Calculated properties

intermetallic LaRu2Ga2 [I4/mmm, No. 139] was studied in rMS-RPBEl, where its formation energy equals -0.43 eV per atom. K3TaSe3S [Cm] was studied in DFT-PBEsol, where its lowest optical phonon at the zone centre (negative if imaginary) equals 41.65 cm⁻¹, its mean electronic relative permittivity equals 3.979 and its long-wavelength refractive index (mean over directions) equals 1.995. TiHf2CN [R3m, No. 160] was studied in SCAN+rVV10, where its theoretical band gap equals 0.00 eV. intermetallic VSn3 [I4/mmm, No. 139] was studied in DFT-HSE06 (remark: without LO-TO splitting), where its highest zone-center phonon frequency equals 139 cm⁻¹. Al5P3Sb2 [R3m] was studied in DFT-PBEsol (remark: without LO-TO splitting), where its highest zone-center phonon frequency equals 445 cm⁻¹. Within RPA@r²SCAN, Ti2InS (titanium indium sulfide) [R3m, No. 160] is found to have a formation energy of -0.85 eV per atom. Within DFT-r2SCAN, intermetallic WTi4 [C2/m, No. 12] (on the lattice of WMo4) is found to have a lowest optical phonon at the zone centre (negative if imaginary) of 90.25 cm⁻¹. Within HISS+SOC, 1T-SiTe2 (+2% uniaxial strain along [11-20], other dimensions held) is found to have a mean Fermi velocity of 4.323 10⁵ m/s. Sr3Ga2S6 (strontium gallium sulfide) [I4/mmm, No. 139] was studied in SCAN+rVV10, where its density of states within about 0.4 eV of the Fermi level equals 0.137 states/eV per atom. Sr2RuAlO6 (strontium ruthenium aluminum oxide) [Fm-3m, No. 225] (+1.5% biaxial strain in the (001) plane, other dimensions held) was studied in DFT-PBEsol (remark: not the ground state), where its density of states within about 0.2 eV of the Fermi level equals 0.297 states/eV per atom, its spin polarisation near the Fermi level equals 12.68 %, its largest spin moment on one atom equals 1.386 μB, its energy relative to the unstrained cell equals 6.157 meV/atom and its mean in-plane stress, positive in tension equals 5.684 GPa. YPd5Si [P4/mmm] was studied in DFT-HSE06, where its density of states within about 0.2 eV of the Fermi level equals 0.118 states/eV per atom. ScZrGe4 (scandium zirconium germanide) [F-43m, No. 216] was studied in DFT-r2SCAN, where its density of states within about 0.2 eV of the Fermi level equals 0.815 states/eV per atom, its Drude plasma energy (mean over directions) equals 4.094 eV and its resistivity times mean free path, ρλ (mean over directions) equals 12.63 10⁻¹⁶ Ω m². K2ScRuO6 (potassium scandium ruthenium oxide) [Fm-3m, No. 225] was studied in DFT-r2SCAN (remark: without LO-TO splitting), where its highest zone-center phonon frequency equals 808 cm⁻¹. Within HSE06+D3(BJ), Pt2TiS2Se4 [P3m1, No. 156] (-1.5% biaxial strain in the (0001) plane) is found to have a volume of 19.0 Å³ per atom. intermetallic AlCo3Pt2 [P2/m, No. 10] was studied in DFT-PBEsol (remark: without LO-TO splitting), where its highest zone-center phonon frequency equals 365 cm⁻¹. Within DFT-r2SCAN, V4AuSnC2 (vanadium gold tin carbide) [P-6m2, No. 187] is found to have a resistivity at 300 K of 52.1 μΩ cm. ordered PbSnSe1.5Te0.5 [Cm, No. 8] was studied in MACE-MPA-0 (machine-learned potential), where its bulk modulus equals 34 GPa. LiVS3 (lithium vanadium sulfide) [Cm, No. 8] was studied in PBEsol+U, where its hole mass (harmonic mean over directions) equals 1.659 m_e. Sr2NF [Fd-3m] was studied in DFT-PBEsol, where its longitudinal speed of sound in a polycrystal equals 4.897 km/s, its transverse speed of sound in a polycrystal equals 2.846 km/s and its elastic Debye temperature equals 355.9 K. Within r²SCAN+rVV10, Cr3N (chromium nitride) [P6322, No. 182] (-4.5% biaxial strain in the (0001) plane, other dimensions held) is found to have a density of states within about 0.2 eV of the Fermi level of 0.775 states/eV per atom, an energy relative to the unstrained cell of 99.23 meV/atom and a mean in-plane stress, positive in tension of -39.89 GPa. Within PBEsol+DMFT, WPtRu [P4/nmm] (on the lattice of WPtCu) is found to have a largest lasting moment of a d shell in the paramagnet of 0.180 μB, a largest instantaneous moment of a d shell of 1.574 μB and a mass enhancement of the quasiparticles of 1.146. Within LAK, Pt4AsP6N [P1, No. 1] (remark: doubtful: it includes the strain energy of another functional's geometry) is found to have an energy of mixing from Pt2P3N and Pt2AsP3 in the P21 structure of 33.93 meV/atom. HfPt2 [Cmcm] was studied in DFT-PBEsol, where its resistivity at 300 K equals 42.1 μΩ cm. intermetallic Ti2NbAl3 [P-3m1, No. 164] was studied in PET-OMAD-S (machine-learned potential), where its elastic constant C44 equals 45.12 GPa, its Poisson's ratio (Hill average) equals 0.289, its longitudinal speed of sound in a polycrystal equals 6.405 km/s, its transverse speed of sound in a polycrystal equals 3.490 km/s and its elastic Debye temperature equals 459.0 K. intermetallic TiV3NiZn [I4/mmm, No. 139] was studied in r²SCAN+rVV10, where its density of states within about 0.4 eV of the Fermi level equals 0.975 states/eV per atom. Cd2Mg3S2Te3 [R3m] (+1% biaxial strain in the (0001) plane) was studied in DFT-PBEsol (remark: without LO-TO splitting), where its highest zone-center phonon frequency equals 299 cm⁻¹. Within r²SCAN+SOC, ordered TaHfGe0.5Si0.5 [P4mm, No. 99] is found to have a theoretical band gap of 0.00 eV. Within MACE-MPA-0 (machine-learned potential), intermetallic MoPt2Au2 [P-3m1, No. 164] (+2% uniaxial strain along [1-100], other dimensions held) is found to have an energy relative to the unstrained cell of 5.186 meV/atom and a uniaxial stress, positive in tension of 4.825 GPa. TaCaNO2 [I4/mcm, No. 140] was studied in MACE-MPA-0+D3(BJ) (machine-learned potential), where its volume equals 12.3 Å³ per atom. MnPd7 [Fm-3m] was studied in DFT-r2SCAN (remark: not the ground state), where its volume equals 14.9 Å³ per atom. Y2PdAg [Amm2] was studied in DFT-HSE06 (remark: without LO-TO splitting), where its highest zone-center phonon frequency equals 177 cm⁻¹. LaCoSb2 [P4/nmm] was studied in AM05, where its net magnetic moment equals 0.22 μB per atom.